Computed values

Ru (0001), bare, tricarbonyl(trimethylenemethane)ruthenium adsorbed on a full inhibitor layer of diethyl disulfide (bound by Et2S2 → 2 C2H5S*; 2.5 per nm²), less one molecule per cell,, 1.57 nm² cell by r2SCAN+rVV10 -> d(C_ads–Ru_surf), shortest 2.14 angstrom, h(Ru) of the precursor above the uppermost heavy atom of the unperturbed layer 0.4 angstrom, net Bader charge of the adsorbed molecule -0.85 e
Cu (111), bare, H2 adsorbed on a full inhibitor layer of CF3COOH (bound by CF3COOH → C2O2F3* + ½ H2; 6.1 per nm²), 1.48 nm² cell by RPBE//r2SCAN+rVV10 (remark: r2SCAN+rVV10 missed its lab check on layers' densities and losses) -> E_ads of the molecule (negative = bound) 0.58 eV
bare TiN(100) slab, reaction Ru(EtCp)2 → C14H17Ru* + H* (by C-H scission, on the surface's metal atoms; Ru(EtCp)2 = bis(ethylcyclopentadienyl)ruthenium) at a full inhibitor layer of phenylphosphonic acid (bound by PhPO3H2 → PC6H6O3* + ½ H2; 4.5 per nm²), 1.78 nm² cell, gas at 10 Pa by transition-state theory on optB88-vdW//r2SCAN+rVV10 (remark: not checked against measurements; from a constrained structure, not a true saddle; its electronic state is in doubt; with estimated vibrations) -> activation energy for reaction out of the adsorbed state from the Arrhenius equation at 250 °C 3.59 eV, log10(k/s⁻¹) from the adsorbed state at 250 °C -21.1
4H-SiC(0001), with one OH on each top Si atom, reaction O-H* + Hf(NEtMe)4 → O-Hf(NEtMe)3* + HNEtMe (Hf(NEtMe)4 = tetrakis(ethylmethylamido)hafnium), 1.80 nm² cell, gas at 10 Pa by transition-state theory on optB88-vdW//r2SCAN+rVV10 (remark: r2SCAN+rVV10 missed its lab check on sticking probabilities; on the hexagonally stacked one of this polytype's two terraces) -> activation energy for reaction out of the adsorbed state from the Arrhenius equation at 250 °C 0.07 eV, log10(k/s⁻¹) from the adsorbed state at 250 °C 11.8, lg(k_rev/s⁻¹), T = 250 °C 11.3, log10 of the probability of reaction per gas-surface collision at 250 °C 0.0
amorphous HfO2 with 6.7 OH per 100 Å² of surface, reaction O-H* + SiH3Cl → O-SiH3* + HCl, 1.19 nm² cell by ωB97M-V//r2SCAN+rVV10 (remark: not checked against measurements; one patch of a glass that a learned potential made; other bonds change too) -> energy change of reaction from isolated reactants to adsorbed products -0.42 eV, reaction energy between isolated reactants and isolated products -0.16 eV, by-product desorption energy 0.26 eV
dried amorphous SiO2, with strained, exposed Si and 1.4 free OH per nm², reaction O-H* + Ru(tmm)(CO)3 → O-Ru(CO)3(tmm·H)* (Ru(tmm)(CO)3 = tricarbonyl(trimethylenemethane)ruthenium) at a full inhibitor layer of butanethiol (bound by BuSH → C4H9S* + H*; 0.7 per nm²), 1.45 nm² cell by r2SCAN+rVV10 (remark: not checked against measurements; from a constrained structure, not a true saddle; one patch of a glass that a learned potential made; the slab has a lower form; the true top may be higher) -> ΔE‡ relative to the separated reactants 0.45 eV, TS energy on the inhibited surface relative to that on the uninhibited surface, each at its best site 0.23 eV
bare Pt(111), HfCl4 adsorbed on a full inhibitor layer of butanal (bound by butanal → C4H7O* + ½ H2; 5.4 per nm²), less one molecule per cell,, 1.67 nm² cell by transition-state theory on rev-vdW-DF2//r2SCAN+rVV10 (remark: not checked against measurements; the reference layer relaxed to a lower form; with estimated vibrations) -> Arrhenius Ea for molecular desorption at 250 °C 0.75 eV, log10(k_des/s⁻¹) for molecular desorption at 150 °C 8.2, log10(k_des/s⁻¹) for molecular desorption at 250 °C 9.9, log10(k_des/s⁻¹) for molecular desorption at 350 °C 11.1
bare Ru(0001) versus β-Si3N4(0001) with 6.0 Si-H and 6.0 NH per nm², initial uptake of tricarbonyl(trimethylenemethane)ruthenium with no inhibitor, precursor at 10 Pa by transition-state theory on optB88-vdW//r2SCAN+rVV10 (no better than guessing on published processes) (remark: r2SCAN+rVV10 missed its lab check on sticking probabilities; first steps on ideal surfaces, not a film's selectivity; this approach missed its lab check on selectivity; uptake on H-terminated Si3N4 is rough; uptake on Ru(0001) may be too high) -> decadic logarithm of the precursor uptake rate on Ru(0001) divided by that on H-terminated Si3N4 at 150 °C 18.2, decadic logarithm of the precursor uptake rate on Ru(0001) divided by that on H-terminated Si3N4 at 250 °C 15.8, decadic logarithm of the precursor uptake rate on Ru(0001) divided by that on H-terminated Si3N4 at 350 °C 14.1
β-Si3N4(0001) with 6.0 OH and 6.0 NH per nm², carrying the product of O-H* + Mo(MeCp)(CO)2(NO) → O-Mo(CO)2(NO)* + MeCpH, reaction Mo(CO)2(NO)* + H2 → Mo(CO)(NO)(H2)* + CO, 1.50 nm² cell by r2SCAN+rVV10 (remark: the precursor's own reaction is doubtful; the saddle may be that of another motion; the slab has a lower form) -> Mo–H separation at the saddle point for the bond that forms 1.79 angstrom, Mo–C separation at the saddle point for the bond that breaks 3.96 angstrom, lower bound on the saddle-point imaginary frequency 29 cm⁻¹, ZPE correction to ETS (reference: separated reactants) 0.11 eV
amorphous Ta2O5 surface with an OH density of 4.7 nm⁻² and chemisorbed O-MoH(C5H5)2* formed when MoCp2H2 reacts at O-H* and releases H2, H2 adsorbed, 1.27 nm² cell by ωB97M-V//r2SCAN+rVV10 (remark: not checked against measurements; one patch of a glass that a learned potential made; the precursor's own reaction is doubtful; the slab has a lower form) -> E_ads of the molecule (negative = bound) -0.10 eV
clean (001) surface of C54-type TiSi2, reaction C5H4N* + H2 → pyridine + H* at a full inhibitor layer of pyridine (bound by pyridine → C5H4N* + H*; 3.8 per nm²), 1.57 nm² cell by optB88-vdW//r2SCAN+rVV10 (remark: r2SCAN+rVV10 missed its lab check on layers' densities and losses; the slab has a lower form) -> ΔE, separated reactants → separated products, annealed surface 1.49 eV
w-CoO(0001) with a bridging OH density of 5.7 × 10¹⁴ cm⁻² (Co native oxide model), reaction O-H* + RuCpEt(CO)2 → O-RuEt(CO)2* + CpH (RuCpEt(CO)2 = dicarbonyl(cyclopentadienyl)(ethyl)ruthenium), 1.40 nm² cell, gas at 10 Pa by transition-state theory on HSE06-D3(BJ)//r2SCAN+rVV10 (remark: r2SCAN+rVV10 missed its lab check on sticking probabilities) -> activation energy for reaction out of the adsorbed state from the Arrhenius equation at 250 °C 1.78 eV, log10(k/s⁻¹) from the adsorbed state at 250 °C -5.2, lg(k_rev/s⁻¹), T = 250 °C 7.6, log10 of the probability of reaction per gas-surface collision at 250 °C -15.9